DFT results

hybrid DFT (HSE06) run on Ba₂OTe (space group P4/nmm, No. 129), (001) biaxial strain, ε∥ = -3%, ε⊥ = 0 finished: ⟨dNN⟩ = 2.746 Å, minimum distance from Ba to its nearest neighbors = 2.436 Å, first-shell Ba bond distance (max.) = 2.623 Å
DFT (r2SCAN) run on InZrN₂ (space group P4/mmm, No. 123), in the unit cell of YZrN₂ finished: ⟨dNN⟩ = 2.361 Å, mean distance d_avg of the 6 nearest atoms from the In site = 2.363 Å
DFT (r2SCAN) run on W4Ni (space group I4/m), -3% biaxial strain in the (001) plane, other dimensions held finished: ⟨dNN⟩ = 2.618 Å, minimum distance from Ni to its nearest neighbors = 2.628 Å, first-shell Ni bond distance (max.) = 2.628 Å
DFT (r2SCAN) run on TaNiGa (space group Cmcm), -3% biaxial strain in the (010) plane, other dimensions held finished: ⟨dNN⟩ = 2.482 Å, minimum distance from Ta to its nearest neighbors = 2.536 Å, first-shell Ta bond distance (max.) = 2.873 Å
DFT (r2SCAN) run on GeSi₈C (space group R3m, No. 160), -4.5% strain along [112̄0], no Poisson relaxation finished: ⟨dNN⟩ = 2.180 Å, minimum distance from C to its nearest neighbors = 1.893 Å, first-shell C bond distance (max.) = 1.893 Å
DFT (PBEsol) run on FeCr2S4 (space group Fd-3m), +1% uniaxial strain along [001], other dimensions held finished: ⟨dNN⟩ = 2.268 Å, minimum distance from Cr to its nearest neighbors = 2.362 Å, first-shell Cr bond distance (max.) = 2.369 Å
DFT (r2SCAN) run on Y₄Zn₃Ga (space group R3̄m, No. 166), +3.6% strain along [11̄00], no Poisson relaxation finished: ⟨dNN⟩ = 3.065 Å, minimum distance from Ga to its nearest neighbors = 3.090 Å, first-shell Ga bond distance (max.) = 3.187 Å
DFT (r2SCAN) run on Si₄CSn₃ (space group Pmm2, No. 25), (001) biaxial strain, ε∥ = +2%, ε⊥ = 0 finished: ⟨dNN⟩ = 2.284 Å, minimum distance from Si to its nearest neighbors = 1.933 Å, first-shell Si bond distance (max.) = 2.576 Å